Calculated properties

V2Ir5Mn (Amm2) by GGA-PBEsol -> magnetic moment per atom 0.19 μB/atom
orthorhombic Zr$_2$TiCo$_3$Cu$_6$ (Fmmm) by r²SCAN -> longest center-to-vertex distance in the Ti coordination polyhedron 2.697 angstrom